hydroxylated monoclinic HfO$_2$($\bar{1}$11) surface (2.3 terminal OH/nm², 2.3 bridging OH/nm²), O atom (bonded to C and Ti; one of 2 alike) of intact adsorbed Ti(OiPr)4, areal coverage of 0.57 per square nanometer / HSE06 ΔSCF on r²SCAN+rVV10 geometries (remark: its lab check passed, but had no case like this) / E$_B$(O 1s) (adsorbate-free surface E$_{vac}$ = 0, calibrated to one experimental line): 535.98 eV / binding energy offset of the oxygen 1s photoemission peak from the substrate's own peak: 0.79 eV
α-cristobalite SiO$_2$(101) slab with single (Q3) silanols at a coverage of 4.9 nm⁻², O atom (in C4H10GaO3; bonded to H and O; donating an H bond to O) of the adsorbed product of the step O-GaEt2* + O3 → O-GaEt(CH2CH2-OOOH)* (earlier: GaEt3 binds at O-H and loses Et as C2H6), areal coverage of 0.61 per square nanometer / HSE06 ΔSCF on r²SCAN+rVV10 geometries (remark: its lab check passed, but had no case like this; the product may have lower forms; less sure, as electrons probably drifted into a level that the hole pulls down) / E$_B$(O 1s) (adsorbate-free surface E$_{vac}$ = 0, calibrated to one experimental line): 538.83 eV / binding energy offset of the oxygen 1s photoemission peak from the substrate's own peak: 0.87 eV